Computed values

bare Rh(111) slab, surface Rh atom (bonded to 9 Rh, and to C of the adsorbate; 0.2 Å above the adsorbate-free surface's top heavy atom; one of 2 alike) beside the adsorbed product of the step ZnEt* → Zn* + Et* (earlier: ZnEt2 dissociates at its bond to Et), 1.01 nm⁻² coverage / RPBE ΔSCF on r2SCAN+rVV10 geometries (remark: its lab check passed, but had no case like this; the product may have lower forms) / EB(Rh 3d5/2) (EF = 0, calibrated to one experimental line): 307.07 eV / Rh 3d5/2 binding energy shift relative to the substrate peak: -0.15 eV